DFT results

- freestanding (001) film of orthorhombic TiO$_2$ (brookite, space group Pbca) with a thickness of 6 cation layers, both surfaces with 1 × (2 Cl in place of one O) per 50 Å² cell each, indexed to a 9.2 Å × 5.4 Å × 5.1 Å cell: PBEsol on r2SCAN+rVV10 geometries (remark: not checked against measurements) surface energy per unit area (mean of both faces, relative to the crystal and free HCl and H2O at 0 K) 0.54 J/m², substitution energy per O replaced with 2 Cl, relative to the clean slab, with HCl as reactant and H$_2$O as by-product (negative if exothermic) -1.548 eV, magnitude of the vacuum-level offset between the two faces 0.00 eV
- 5-cation-layer CeO$_2$(111) slab (fluorite, Fm-3m) in vacuum, surface loading of 3 HF for every 51 Å² of each face: r2SCAN+rVV10 (remark: not checked against measurements) surface energy per unit area (mean of both faces, relative to the crystal and free HF at 0 K) -0.22 J/m², relative energy with respect to bulk fluorite (Fm-3m) and gas-phase HF at 0 K -70.0 meV per cation, energy of adsorption on the initially bare film, per HF (negative when energetically favoured) -1.353 eV
- freestanding Hf$_{0.5}$Zr$_{0.5}$O$_2$ membrane with (011) faces and 12 cation layers, derived from the polar oIII polymorph (Pca2_1), polar c axis, layer-by-layer Hf/Zr ordering, coverage of 3 H$_2$O on each face with 1 H⁺ relocated from the positive to the negative face, both per 37 Å²: one-shot HSE06 on r2SCAN+rVV10 orbitals and geometries (remark: not checked against measurements) surface energy per unit area (mean of both faces, relative to the crystal and free H2O at 0 K) -0.07 J/m²
- P-3m1 hexagonal La$_2$O$_3$ (01-11) film, free-standing, 6 cation layers, 2 F for each of 3 O removed from each face per 55 Å² cell, 2×1, Miller indices referred to a 3.9 × 3.9 × 6.1 Å cell: one-shot HSE06 on r2SCAN+rVV10 orbitals and geometries (remark: not checked against measurements) surface energy per unit area (mean of both faces, relative to the crystal and free HF and H2O at 0 K) -1.68 J/m², energy relative to the bulk hexagonal (P-3m1) phase and free HF and H2O at 0 K -478.5 meV per cation, substitution energy per O replaced with 2 F, relative to the clean slab, with HF as reactant and H$_2$O as by-product (negative if exothermic) -2.681 eV, IP − IP_bare (each from the bulk valence band edge and averaged over both faces) 1.29 eV
- free-standing SnO$_2$ in the rutile structure (P42/mnm, (110) slab, thickness = 4 cation layers), double-sided adsorption, 4 HF per side per (2×1) cell of 43 Å²: one-shot HSE06 on r2SCAN+rVV10 orbitals and geometries (remark: not checked against measurements) surface energy per unit area (mean of both faces, relative to the crystal and free HF at 0 K) -0.61 J/m², E − E(bulk P42/mnm rutile + free HF) at 0 K -204.6 meV per cation, energy of adsorption on the initially bare film, per HF (negative when energetically favoured) -1.224 eV
- cobalt metal (P6$_3$/mmc), (40-43) slab, vicinal, unreconstructed, terrace plane: (10-11), terrace termination: short d$_{12}$, edge termination: 2nd lowest PBEsol energy, min. CN: 6 (Co): LDA on rescaled PBEsol geometries (remark: not checked against measurements) surface energy per unit area 3.30 J/m²; vs experiment: Co (Fm-3m): mean surface energy = 1.95 J/m² (solid at melting point)
- freestanding ZrO$_2$ membrane with (001) faces and 6 cation layers, derived from the antipolar orthorhombic Pbca polymorph, reference cell for hkl: 10.1 × 5.3 × 5.1 Å, O → NH substitutions per face: 2 per 53 Å²: PBEsol on r2SCAN+rVV10 geometries (remark: not checked against measurements) surface energy per unit area (mean of both faces, relative to the crystal and free NH3 and H2O at 0 K) 2.27 J/m², energy measured from bulk monoclinic (P21/c) and reservoirs of free NH$_3$ and H$_2$O at 0 K 667.9 meV per cation, energy of the parent bulk crystal relative to the bulk monoclinic (P21/c) phase 41.0 meV per cation
- platinum (Fm-3m), (11 -1 1) surface, unreconstructed (100) vicinal: r2SCAN+rVV10 on rescaled PBEsol geometries (remark: not checked against measurements) surface energy per unit area 2.40 J/m²
- freestanding HfO$_2$ membrane with (010) faces and 6 cation layers, derived from the polar oIII polymorph (Pca2_1), polar axis along c, under -1.5% biaxial strain, clean surfaces: r2SCAN on r2SCAN+rVV10 geometries (remark: not checked against measurements; it may have no barrier to the lower form; only metastable) surface energy per unit area (mean of both faces, relative to the equally strained crystal) 2.13 J/m², total energy minus that of the strain-free bulk P21/c structure 656.8 meV per cation, magnitude of the vacuum-level offset between the two faces 0.00 eV
- a free-standing (100) film of 6 cation layers cut from body-centred tetragonal (P42/mnm) ZnO, indexed on a 5.5 × 5.5 × 3.3 Å cell, 2×1 cell, with 2 H2O taken up on each face per 36 Å² cell: r2SCAN+rVV10 (remark: this method missed its lab check) surface energy per unit area (mean of both faces, relative to the crystal and free H2O at 0 K) -0.07 J/m², energy of adsorption on the initially bare film, per H$_2$O (negative when energetically favoured) -1.109 eV
- elemental rhodium (Fm-3m), (430) slab, unreconstructed (110) vicinal: RPBE on rescaled PBEsol geometries (remark: not checked against measurements) surface energy per unit area 2.22 J/m²
- nickel (Fm-3m), (775) slab, unreconstructed (111) vicinal: GGA-PBEsol (remark: not checked against measurements) surface energy per unit area 2.47 J/m²; vs experiment: Ni (Fm-3m): mean surface energy = 1.9 J/m² (at high temperature, weighted wire creep)
- a free-standing (010) film of 10 cation layers cut from β (C2/m) Ga2O3, indexed on a 12.2 × 3.0 × 5.8 Å cell, with 3 NH3 taken up on each face per 69 Å² cell: LDA on r2SCAN+rVV10 geometries (remark: not checked against measurements) surface energy per unit area (mean of both faces, relative to the crystal and free NH3 at 0 K) 0.23 J/m², relative energy with respect to bulk β (C2/m) and isolated NH$_3$ molecules at 0 K 49.0 meV per cation, energy of adsorption on the initially bare film, per NH$_3$ (negative when energetically favoured) -2.001 eV
- titanium (P6$_3$/mmc), (11-27) slab, unreconstructed (0001) vicinal: RPBE on rescaled PBEsol geometries (remark: not checked against measurements) surface energy per unit area 1.95 J/m²; vs experiment: Ti (Im-3m): mean surface energy = 1.7 J/m² (high temperature, near melting point)
- unsupported orthorhombic GeO$_2$(110) film (α-PbO$_2$ type, Pbcn, 2 cation layers), indices based on a 4.3 × 5.3 × 4.8 Å unit cell, bare surfaces: one-shot HSE06 on r2SCAN+rVV10 orbitals and geometries (remark: not checked against measurements) surface energy per unit area (mean of both faces) 1.16 J/m², relative energy with respect to the bulk rutile phase (P42/mnm) 704.4 meV per cation, bulk transformation energy from rutile (P42/mnm) to the polymorph from which the slab was cut 115 meV per cation
- free-standing α-Al$_2$O$_3$(01-12) slab (corundum, R-3c) with 8 cation layers, indexing cell: 4.8 × 4.8 × 13.0 Å, surface substitution: 3 O by 2 N, substitutions per face: 1 per 24 Å² cell: r2SCAN on r2SCAN+rVV10 geometries (remark: not checked against measurements) surface energy per unit area (mean of both faces, relative to the crystal and free NH3 and H2O at 0 K) 6.29 J/m², excess energy over bulk α (corundum, R-3c) and free NH$_3$ and H$_2$O at 0 K 1192.6 meV per cation, E$_{sub}$ per 2 N replacing 3 O (bare film reference, NH$_3$ source, H$_2$O by-product, negative if favorable) 6.577 eV, magnitude of the vacuum-level offset between the two faces 0.00 eV